DFT (PBEsol) run on Pd3Sc3Mg2 in P63/mcm, #193, neutral Sc-site vacancy, supercell size: 32 atoms, reference: pure elements finished: energy of formation = 2.87 eV
DFT (PBEsol) run on Ga5As2Sb3 in Cm, #8, neutral Ga-site vacancy (site 3 of 5), supercell size: 30 atoms, reference: pure elements (remark: doubtful) finished: energy of formation = 2.31 eV
HSE06 hybrid DFT run on Pd4SrSi in Pmma, #51, neutral Si-site vacancy, supercell size: 24 atoms, reference: pure elements (remark: doubtful: it includes the strain energy of another functional's geometry) finished: energy of formation = 2.60 eV
SCAN run on SnPb2S2Se in P1, #1, neutral Sn self-interstitial, supercell size: 36 atoms, reference: pure elements (remark: doubtful: it includes the strain energy of another functional's geometry) finished: energy of formation = 1.81 eV
rVV10 run on I in P2/c, #13, neutral monovacancy (site 2 of 2), supercell size: 32 atoms, reference: pure elements finished: energy of formation = 1.20 eV
r2SCAN meta-GGA run on IrZnGa4 in I4/mcm, neutral Zn-on-Ga antisite, 24-atom cell, from the pure elements finished: energy of formation = 0.29 eV
r2SCAN meta-GGA run on Al3Zr2Hf2 in Cmmm, #65, neutral C at an interstitial site, supercell size: 28 atoms, reference: pure elements finished: energy of formation = 1.24 eV
DFT (PBEsol) run on Cu7Si in Fm-3m, #225, neutral Cu-site vacancy (next to 10 Cu and 2 Si), Si-rich case, periodic cell with 32 atoms finished: energy of formation = 1.00 eV
HSE06 hybrid DFT run on Zr2In in P63/mmc, neutral Zr vacancy (14-fold site), 36-atom cell, Zr-rich (remark: doubtful: it includes the strain energy of another functional's geometry) finished: energy of formation = 1.78 eV
DFT-LDA run on Sb6Se4Te5 in P-1, #2, neutral H at an interstitial site, supercell size: 30 atoms, reference: pure elements (remark: doubtful: it includes the strain energy of another functional's geometry) finished: energy of formation = 0.61 eV
HSE06 hybrid DFT run on Pd8Si2S in P-1, #2, neutral Pd-on-Si antisite defect, supercell size: 33 atoms, reference: pure elements (remark: doubtful: it includes the strain energy of another functional's geometry) finished: energy of formation = 3.10 eV
HSE06 hybrid DFT run on Sc4As3S in Cmmm, neutral As interstitial, 32-atom cell, from the pure elements (remark: doubtful: it includes the strain energy of another functional's geometry) finished: energy of formation = 3.73 eV
MACE-MPA-0 (machine-learned potential) run on GaMg6O8 in Fm-3m, #225, neutral Mg-site vacancy, supercell size: 30 atoms, reference: pure elements finished: energy of formation = 8.88 eV
r2SCAN meta-GGA run on Ni9PtMn2 in Cmmm, #65, neutral Ni-site vacancy (site 4 of 4), supercell size: 24 atoms, reference: pure elements (remark: doubtful: it includes the strain energy of another functional's geometry) finished: energy of formation = 1.37 eV
DFT (PBEsol) run on Pb4S3Se in Fmm2, #42, neutral S-on-Se antisite defect, supercell size: 32 atoms, reference: pure elements finished: energy of formation = -0.11 eV
HSE06 hybrid DFT run on La2Pd6BSn in C2/m, neutral Kr interstitial, 30-atom cell, from the pure elements (remark: doubtful: it includes the strain energy of another functional's geometry) finished: energy of formation = 4.25 eV
PET-OMat-S (machine-learned potential) run on SnTiS3Se, neutral Sn-on-Ti antisite defect (next to 4 S and 2 Se) in a sheet, supercell size: 36 atoms, reference: pure elements finished: energy of formation = 2.73 eV
optPBE-vdW run on SrNa2O2 in P-3m1, #164, neutral Sr-site vacancy, supercell size: 45 atoms, reference: pure elements (remark: doubtful: it includes the strain energy of another functional's geometry) finished: energy of formation = 7.40 eV
r2SCAN meta-GGA run on PbCs2Cl2At2 in I4/mmm, #139, neutral Cs-site vacancy, supercell size: 35 atoms, reference: pure elements finished: energy of formation = 4.40 eV
GAM run on Mo13Ta2 in P-1, #2, neutral Mo-site vacancy (site 4 of 7), Mo-rich case, periodic cell with 30 atoms (remark: doubtful: it includes the strain energy of another functional's geometry) finished: energy of formation = 5.23 eV
HSE06 hybrid DFT run on NbAlSr2O6 in I4/m, #87, neutral O-site vacancy (site 2 of 2), supercell size: 40 atoms, reference: pure elements (remark: doubtful: it includes the strain energy of another functional's geometry) finished: energy of formation = 6.59 eV
SCAN+rVV10 run on Mo4SSe5Te2 in P3m1, #156, neutral Te-site vacancy (site 2 of 2), supercell size: 36 atoms, reference: pure elements (remark: doubtful: it includes the strain energy of another functional's geometry) finished: energy of formation = 2.24 eV
PET-OMat-S (machine-learned potential) run on Fe3CrNb2 in R-3m, #166, neutral Fe-site vacancy, supercell size: 24 atoms, reference: pure elements finished: energy of formation = 1.96 eV
OFR2 run on PtTi2Si2 in P4/mbm, #127, neutral Ti-on-Pt antisite defect, supercell size: 30 atoms, reference: pure elements (remark: doubtful: it includes the strain energy of another functional's geometry) finished: energy of formation = 1.26 eV